We ran r²SCAN on AlHf$_2$N MAX phase (P6$_3$/mmc, hexagonal) and found that its current spin polarization (I$_{maj}$ − I$_{min}$)/(I$_{maj}$ + I$_{min}$) is 0.00 %, its smallest principal value of the plasma frequency tensor is 3.50 eV, its intraband plasma frequency maximised over crystal directions is 4.70 eV, its ρ$_{0λ}$ is 15.9 10⁻¹⁶ Ω m², its resistivity–mean free path product along the most favorable axis is 14.3 10⁻¹⁶ Ω m² and its (ρλ)_max (worst axis) is 20.3 10⁻¹⁶ Ω m².

We ran r²SCAN on BBeTa (P6$_3$/mmc, hexagonal) and found that its current spin polarization (I$_{maj}$ − I$_{min}$)/(I$_{maj}$ + I$_{min}$) is 0.00 %, its smallest principal value of the plasma frequency tensor is 2.87 eV, its intraband plasma frequency maximised over crystal directions is 2.93 eV, its ρ$_{0λ}$ is 39.0 10⁻¹⁶ Ω m², its resistivity–mean free path product along the most favorable axis is 37.5 10⁻¹⁶ Ω m² and its (ρλ)_max (worst axis) is 39.8 10⁻¹⁶ Ω m².

We ran r²SCAN on As$_2$SeY$_3$ (Immm, orthorhombic) and found that its current spin polarization (I$_{maj}$ − I$_{min}$)/(I$_{maj}$ + I$_{min}$) is 0.00 %, its smallest principal value of the plasma frequency tensor is 3.79 eV, its intraband plasma frequency maximised over crystal directions is 4.41 eV, its ρ$_{0λ}$ is 23.3 10⁻¹⁶ Ω m², its resistivity–mean free path product along the most favorable axis is 21.2 10⁻¹⁶ Ω m² and its (ρλ)_max (worst axis) is 27.0 10⁻¹⁶ Ω m².

When Sr3Ir (Cmcm) is calculated with r²SCAN, the current spin polarization (I$_{maj}$ − I$_{min}$)/(I$_{maj}$ + I$_{min}$) is 0.00 %, the smallest principal value of the plasma frequency tensor is 2.17 eV, the intraband plasma frequency maximised over crystal directions is 3.07 eV, the ρ$_{0λ}$ is 28.6 10⁻¹⁶ Ω m², the resistivity–mean free path product along the most favorable axis is 21.1 10⁻¹⁶ Ω m² and the (ρλ)_max (worst axis) is 41.2 10⁻¹⁶ Ω m².

We ran r²SCAN on BeCu$_4$Zn$_3$ (P4/mmm, tetragonal) and found that its current spin polarization (I$_{maj}$ − I$_{min}$)/(I$_{maj}$ + I$_{min}$) is 0.00 %, its smallest principal value of the plasma frequency tensor is 8.22 eV, its intraband plasma frequency maximised over crystal directions is 8.66 eV, its ρ$_{0λ}$ is 8.2 10⁻¹⁶ Ω m², its resistivity–mean free path product along the most favorable axis is 7.8 10⁻¹⁶ Ω m² and its (ρλ)_max (worst axis) is 9.1 10⁻¹⁶ Ω m².

We ran r2SCAN+rVV10 on Zr2Te3 (R-3) and found that its current spin polarization (I$_{maj}$ − I$_{min}$)/(I$_{maj}$ + I$_{min}$) is 0.00 %, its root mean square Fermi velocity is 3.97 10⁵ m/s, its smallest principal value of the plasma frequency tensor is 0.82 eV, its ρ$_{0λ}$ is 32.3 10⁻¹⁶ Ω m², its resistivity–mean free path product along the most favorable axis is 22.5 10⁻¹⁶ Ω m² and its (ρλ)_max (worst axis) is 240.2 10⁻¹⁶ Ω m².

When I$_2$Sc$_4$Te$_3$ (P$\bar{3}$m1, trigonal) is calculated with r²SCAN, the current spin polarization (I$_{maj}$ − I$_{min}$)/(I$_{maj}$ + I$_{min}$) is 0.00 %, the intraband plasma frequency maximised over crystal directions is 3.90 eV, the ρ$_{0λ}$ is 22.6 10⁻¹⁶ Ω m², the resistivity–mean free path product along the most favorable axis is 15.2 10⁻¹⁶ Ω m², the root mean square Fermi velocity is 4.17 10⁵ m/s and the ħω_p,a is 3.90 eV.

We ran r²SCAN on Mo$_2$Ti (I4/mmm, tetragonal) and found that its current spin polarization (I$_{maj}$ − I$_{min}$)/(I$_{maj}$ + I$_{min}$) is 0.00 %, its smallest principal value of the plasma frequency tensor is 4.25 eV, its intraband plasma frequency maximised over crystal directions is 6.84 eV, its ρ$_{0λ}$ is 7.8 10⁻¹⁶ Ω m², its resistivity–mean free path product along the most favorable axis is 6.2 10⁻¹⁶ Ω m² and its (ρλ)_max (worst axis) is 15.7 10⁻¹⁶ Ω m².

We ran r²SCAN on Mo2Pt (Cmcm) and found that its current spin polarization (I$_{maj}$ − I$_{min}$)/(I$_{maj}$ + I$_{min}$) is 0.00 %, its smallest principal value of the plasma frequency tensor is 4.19 eV, its intraband plasma frequency maximised over crystal directions is 4.90 eV, its ρ$_{0λ}$ is 10.4 10⁻¹⁶ Ω m², its resistivity–mean free path product along the most favorable axis is 9.0 10⁻¹⁶ Ω m² and its (ρλ)_max (worst axis) is 11.6 10⁻¹⁶ Ω m².

When Ag$_3$Ge (Pmmn, orthorhombic) is calculated with r²SCAN, the current spin polarization (I$_{maj}$ − I$_{min}$)/(I$_{maj}$ + I$_{min}$) is 0.00 %, the smallest principal value of the plasma frequency tensor is 5.76 eV, the intraband plasma frequency maximised over crystal directions is 6.37 eV, the ρ$_{0λ}$ is 13.3 10⁻¹⁶ Ω m², the resistivity–mean free path product along the most favorable axis is 12.4 10⁻¹⁶ Ω m² and the (ρλ)_max (worst axis) is 14.2 10⁻¹⁶ Ω m².

We ran r²SCAN on Ba2TiTaO6 (Fm-3m) and found that its current spin polarization (I$_{maj}$ − I$_{min}$)/(I$_{maj}$ + I$_{min}$) is 0.00 %, its smallest principal value of the plasma frequency tensor is 2.70 eV, its intraband plasma frequency maximised over crystal directions is 2.70 eV, its ρ$_{0λ}$ is 27.0 10⁻¹⁶ Ω m², its resistivity–mean free path product along the most favorable axis is 27.0 10⁻¹⁶ Ω m² and its (ρλ)_max (worst axis) is 27.0 10⁻¹⁶ Ω m².

We ran r2SCAN+rVV10 on AuCuHg (F$\bar{4}$3m, cubic) and found that its current spin polarization (I$_{maj}$ − I$_{min}$)/(I$_{maj}$ + I$_{min}$) is 0.00 %, its root mean square Fermi velocity is 12.80 10⁵ m/s, its smallest principal value of the plasma frequency tensor is 8.24 eV, its ρ$_{0λ}$ is 9.4 10⁻¹⁶ Ω m², its resistivity–mean free path product along the most favorable axis is 9.4 10⁻¹⁶ Ω m² and its (ρλ)_max (worst axis) is 9.4 10⁻¹⁶ Ω m².